Simulation summary

Within PBEsol, La2TaN3O (Immm, #71) (remark: without LO-TO splitting) is found to have a highest optical phonon frequency at Γ of 661 cm⁻¹.
U2O2Te (I4/mmm) was studied in HSE06, where its highest spin magnetic moment among all atomic sites equals 2.112 Bohr magnetons.
Within optB88-vdW, Zr3Pd2Cu (Cmmm, #65) is found to have an average DOS within approximately ±0.2 eV of the Fermi level of 1.085 states/eV per atom.
In3BN2As2 (Cm) was studied in r2SCAN, where its V/N equals 17.9 Å3/atom.